First-principles data

Q: What does PBEsol give for Si: silicon with 3 B added and 2 Si removed, in charge state −1, structure 12c7f1?
A: The E − E_start is 0.84 eV.